Computed values

With harmonic transition-state theory on rev-vdW-DF2, we obtain for Cl atom transfer from adsorbed AlCl2I to the Al-terminated Al3Ta(110) surface, leaving AlClI* (remark: this method missed its lab check on barriers) a lg(k_fwd/s⁻¹) at 200 °C of 8.0, a lg(k_fwd/s⁻¹) at 300 °C of 8.8, a lg(k_fwd/s⁻¹) at 400 °C of 9.5, a log10 of the reverse rate constant in s⁻¹ at 300 °C, per site at unit coverages of 12.1 and a log10 of the reaction probability per gas-surface collision at 300 °C of 0.0.